Calculated properties

AgAuCl4, neutral missing chlorine atom (1-fold site) in a sheet, supercell of 36 atoms
functional: HISS
electron affinity: 5.62 eV

CsHg2GaSe4(001) surface (I222, no. 23), thickness t = 13.7 Å
functional: hybrid DFT (HSE06)
electron affinity: 3.61 eV

SrCuInSe3(010) surface (P2_1/m, no. 11), thickness t = 10.1 Å
functional: rMS-RPBEl
electron affinity: 3.63 eV

FrAuSe(100) surface (Cmcm, no. 63), thickness t = 7.3 Å
functional: hybrid DFT (HSE06)
electron affinity: 2.18 eV

KScSe2, thin film exposing the (11-20) face, film thickness ~14 Å, plane indexed on the ordered lattice, Rb replacing the outermost K atoms
functional: DFT (PBEsol)
electron affinity: 2.68 eV

Mg2CdTe3(010) surface (Cc, no. 9), thickness t = 6.8 Å
functional: DFT (LDA)
electron affinity: 3.76 eV

Bi2O3(010) surface (Pbcn, no. 60), thickness t = 7.8 Å
functional: DFT (r2SCAN)
electron affinity: 2.04 eV

InSn2Te3(11-20) surface (P-3m1, no. 164), thickness t = 8.8 Å
functional: MS1
electron affinity: 4.28 eV

In2Ga2S5Se(100) surface (C2, no. 5), thickness t = 18.6 Å
functional: hybrid DFT (HSE06)
remark: doubtful: the cells may differ in a second way, such as a distortion that only some of them made, so their differences needn't come from the stated change
electron affinity: 4.81 eV

AuBiTe(001) surface (P2_13, no. 198), thickness t = 6.9 Å
functional: DFT (PBEsol)
electron affinity: 4.27 eV

Li2TlAsS4(100) surface (I-42m, no. 121), thickness t = 9.9 Å
functional: rev-vdW-DF2
electron affinity: 4.33 eV

ZrTeHI (R3m, no. 160), freestanding sheet, 1 layer thick
functional: DFT (LDA)
remark: doubtful
electron affinity: 3.08 eV

GaSe, sheet
functional: DFT (r2SCAN)
electron affinity: 3.58 eV

Rb2CuAuCl2Br4(100) surface (I4/mmm, no. 139), thickness t = 3.7 Å
functional: DFT (r2SCAN)
electron affinity: 5.21 eV

Zr2PdSe6(100) surface (C2/m, no. 12), thickness t = 9.9 Å
functional: WC
electron affinity: 4.93 eV

In4P3As (R3m), (11-20) surface, 10.5 Å film
functional: hybrid DFT (HSE06)
electron affinity: 3.85 eV

LaYGeSe(11-20) surface (R3m, no. 160), thickness t = 8.4 Å
functional: DFT (r2SCAN)
electron affinity: 3.41 eV

Ba2CdAsBi(100) surface (Cmc2_1, no. 36), thickness t = 4.7 Å
functional: DFT (r2SCAN)
electron affinity: 1.39 eV

cristobalite-type GeO2(100) surface (P4_12_12, no. 92), thickness t = 12.5 Å
functional: DFT (PBEsol)
electron affinity: 5.03 eV

KIBr2 (R-3m), (11-20) surface, 7.9 Å film
functional: vdW-DF-cx
electron affinity: 3.84 eV

matlockite-type BaFI (P4/nmm), (100) surface, 11.5 Å film
functional: PBEsol+D3
electron affinity: 0.76 eV

NaHClBr(010) surface (Cm, no. 8), thickness t = 6.6 Å
functional: DFT (PBEsol)
electron affinity: 1.99 eV

HfO2(001) surface (Pbcn, no. 60), thickness t = 10.4 Å
functional: hybrid DFT (HSE06)
electron affinity: 2.44 eV
observed: HfO2 (phase not stated): electron affinity 2.7 eV

Cd3Hg2S3Se2(100) surface (C2, no. 5), thickness t = 18.8 Å
functional: HSEsol
electron affinity: 5.13 eV